formula & space group & case & functional & mean linear thermal expansion from 300 K to 400 K in dynamics under a universal potential [10⁻⁶/K] & largest less least expansion among the cell's axes, from 300 K to 400 K, in dynamics under a universal potential [10⁻⁶/K] \\
\hline
Ba₅TlBi₂ & #140 & temperature: 400 & PET-MAD & 10.9 & 67.9 \\